DFT results

Hf5Se2S13 (P2_1/m, monoclinic) was studied in HSE06+D3, where its cell volume per atom equals 19.8 Å³ per atom.
Tm2O2Se (I4/mmm) was studied in r2SCAN, where its formation energy equals -3.44 eV/atom.
Pd5CsSbS2 (P4/mmm, tetragonal) was studied in PBEsol, where its minimum plasma energy ħω_p over all directions equals 0.81 eV, its intraband plasma frequency maximised over crystal directions equals 4.17 eV, its Fermi velocity (RMS average) equals 4.94 10⁵ m/s, its resistivity scaling figure of merit ρ_0 × λ equals 21.4 10⁻¹⁶ Ω m², its best-axis resistivity scaling figure of merit ρ_0 × λ equals 14.6 10⁻¹⁶ Ω m² and its ρ × λ (worst-case axis) equals 285.5 10⁻¹⁶ Ω m².
InPt5Ge (P4/mmm, tetragonal) was studied in r2SCAN, where its electron-phonon resistivity at 300 K equals 15.8 μΩ·cm.
Within PBEsol, ZnTi2N MAX phase is found to have an electron-phonon resistivity at 300 K of 31.6 μΩ·cm.
Within r2SCAN, from the optical spectrum, Bi4PbHg3Li2 (P4/mmm, tetragonal) is found to have a ħω_p (Drude) of 7.31 eV.
GaTeI (Pnnm) (gap: own, wavelength: 589, thickness: 500) was studied in r2SCAN+rVV10 with independent particles and r2SCAN+rVV10's gap, where absorption reaches 1 per μm, where its absorption onset (α = 1 μm⁻¹) equals 2.03 eV.
NiK2Te (Amm2, orthorhombic) (treated as non-magnetic) was studied in r2SCAN+rVV10, where its cell volume per atom equals 29.7 Å³ per atom.
Within r2SCAN, Na2Sb4O7 (C2/c, monoclinic) is found to have a formation energy of -1.57 eV/atom.
Within r2SCAN, Ag2KPS4 (I-42m, tetragonal) is found to have a mass per unit volume of 3.79 g/cc.
Within r2SCAN, Ga2BeO4 (P-3m1, trigonal) is found to have a cell volume per atom of 9.1 Å³ per atom.
Within a calculation of masses (PBEsol's bands fitted to HSE06's, with spin-orbit coupling), Mg2BaP2 (I4/mmm, tetragonal) (carriers: holes) is found to have an avg. m_h* at the HSE06 level of 0.56 m_e, a HSE06 hole effective mass along the lightest direction of 0.33 m_e, a maximum effective mass of holes over all directions with the HSE06 hybrid functional of 0.87 m_e, a HSE06 hole DOS mass of 1.51 m_e, an assured hole density-of-states effective mass (HSE06) of 1.51 m_e and a hole Fermi surface complexity factor (HSE06) of 4.5.